formula  space group  system  theory  remark  result  measured
Nb2Ag  I4/mmm  -  r²SCAN+rVV10  doubtful: it includes the strain energy of another functional's geometry  formation enthalpy 0.12 eV/atom  -
SnGe₄Si₇  P3m1, #156  +3% biaxial strain in the (0001) plane, other dimensions held  r2SCAN  -  average nearest-neighbor distance ⟨dNN⟩ 2.428 Å; shortest center-to-vertex distance in the Sn coordination polyhedron 2.569 Å; maximum first-shell Sn–neighbour separation r_max 2.622 Å  -
LaScGeN₂O₂  P3m1, #156  -  rSCAN  doubtful: it includes the strain energy of another functional's geometry  formation enthalpy -1.77 eV/atom  -
Ruddlesden–Popper Sr3V2O7  I4/mmm  +2.4% uniaxial strain along [100]  r2SCAN  -  magnetization M 0.17 μB per atom  -
anti-La2O3-type magnesium nitride  -  -  PBEsol  -  calculated minimum vertical band gap 1.653 eV  Mg3N2 (anti-bixbyite, Ia-3): band gap 2.8 eV
4H-germanium carbide  P6₃mc, #186  -4.5% uniaxial strain along [0001]  r2SCAN  -  low-frequency dielectric constant 10.3  -
WFeNi₆  P4/mmm, #123  at 5 GPa  LDA  -  density of states N(E) averaged over approximately EF ± 0.2 eV 1.240 states/eV per atom; spin polarisation of the electronic states near the Fermi level -45.25 %; maximum local spin moment 2.776 μB  -
NbIrPb  F4̄3m, #216  -  PBEsol  -  compression modulus 175 GPa  -
GeSi5  R32  -  r2SCAN  -  formation enthalpy 0.02 eV/atom  -
Ta₄Se₃S₅  R3m, #160  -  r²SCAN+D3(BJ)  -  density of states N(E) averaged over approximately EF ± 0.4 eV 0.449 states/eV per atom; energy difference ΔE with respect to the Cm arrangement having 58% dissimilar-atom pairs 1.985 meV/atom  -
CaFeCoC₂  I4̄m2, #119  -  PBEsol  without LO-TO splitting  highest-frequency Γ mode without LO–TO splitting 606 cm^-1  -
Ge₃Si₄C₃  R3m, #160  -  PET-OMat-S (machine-learned potential)  -  V/N 15.2 Å³/atom  -